Calculated properties

We ran r2SCAN+D3(BJ)-ATM on the (001) surface of Ga2Al3N5 (C2/m) (9.2 Å film) and found that its ionization energy is 5.01 eV. When a Ge_Cu^{0} center (8-fold site) in Ca2Cu3AlGe4 (P-4m2, #115) (30-site supercell) is calculated with DFT-PBEsol, the electronic DOS in a window of about ±0.4 eV centered on the Fermi energy is 0.247 states/eV per atom. When the (110) surface of cadmium germanium nitride (I-42d, #122) (3.5 Å thick layer) is calculated with PET-OMat-S (machine-learned potential), the surface energy γ is 1.18 J m-2. When Mn3Rh (Pm-3m, #221) is calculated with DFT-PBEsol, the electronic DOS in a window of about ±0.2 eV centered on the Fermi energy is 1.460 states/eV per atom and the mean magnitude of the group velocity on the Fermi surface is 3.126 10⁵ m/s. When the (110) surface of La3Ag2Al4 (C2/m, #12) (8.5 Å thick layer) is calculated with DFT-r2SCAN, the mean NN distance is 2.850 Å, the height difference between the highest and lowest nuclei in the film is 6.536 Å and the min. internuclear distance is 2.666 Å. When a Va_La^{0} center (7-fold site) in La3Pt3Ge (P-1, #2) (28-site supercell) is calculated with mBEEF, the electronic DOS in a window of about ±0.4 eV centered on the Fermi energy is 0.662 states/eV per atom. We ran r2SCAN0 on a Si_Al center in AlB2N3 (P6_3mc, #186) (doped with 25% silicon) (remark: doubtful) and found that its computed max. energy gap near EF is 2.143 eV. When the (100) surface of V9Ir (C2/m, #12) (18.0 Å thick layer) is calculated with DFT-r2SCAN, the electronic DOS in a window of about ±0.2 eV centered on the Fermi energy is 1.213 states/eV per atom. When Zr3Pd5 (P4/mmm, #123) is calculated with DFT-HSE06, the electronic DOS in a window of about ±0.4 eV centered on the Fermi energy is 0.422 states/eV per atom. When the (001) surface of Hf4AuS8 (F-43m) (10.4 Å film) is calculated with DFT-PBEsol, the surface energy γ is 0.42 J m-2. We ran DFT-HSE06 on Ti8Pb3SiN4 (R-3m, #166) and found that its ΔEf is -0.98 eV/atom. We ran DFT-HSE06 on a Ni_Zn center in chalcopyrite zinc silicon arsenide (1 out of 8) (remark: doubtful: it includes the strain energy of another functional's geometry) and found that its substitution energy is 0.96 eV.